## migration of the O atom deeper into ScSi at its Sc-terminated (010) surface, axes c < a < b, the most weakly bound atom of an adsorbed layer of 5.2 O atoms/nm² (3 per cell), with the others left on the surface, from its most stable site up to 2.15 Å deep to that 2.15 to 4.3 Å deep
rev-vdW-DF2 results
remark: not checked against measurements; rough, as the saddle is mainly a motion of other atoms; the saddle leads to a state with a displaced host atom
zero-point energy correction to the barrier: -0.05 eV
preexponential factor A at 300 °C: 1.3e+13 s⁻¹